Ru (Fm-3m), triaxial tension, σ_1 = σ_2 = σ_3 by RPBE (remark: not checked against measurements; in r2SCAN an instability sets in before the peak) => theoretical isotropic tensile strength σ_th (first peak in true stress) 41.8 GPa, mean linear engineering strain at peak stress 14 %